{"formula": "nitrogen-vacancy–fluorine complex near the interface of HfO2-capped GaN(0001)", "case": "d = 1.5 Å into GaN, interface 1: Ga-polar GaN(0001)/HfO2", "xc": "HSE", "remark": "one site in one model; a metastable level; includes a wider rearrangement of the stack; this method missed its lab check", "transition level above valence band of GaN (+2/+1) [eV]": 2.92}